Computed values

Q: What does LDA give for HfZr2Se6 (space group P-3m1)?
A: The heat of formation is -1.04 eV/atom.

Task: estimate the PBEsol result for CdGa2GeN4 (space group I-4) (+1.5% biaxial strain in the (001) plane, other dimensions held).
Answer: computed minimum vertical band gap 0.751 eV

Q: What does PET-OMat-S (machine-learned potential) give for MgNiAsCl (space group P-6m2)?
A: The cell volume per atom is 21.7 Å3/atom.

Task: estimate the MACE-MPA-0 (machine-learned potential) result for delafossite AgTaN2 (space group R-3m) (+1% biaxial strain in the (0001) plane).
Answer: energy difference ΔE with respect to the unstrained lattice 3.054 meV atom⁻¹ and ⟨σ∥⟩ (tension positive) 3.444 GPa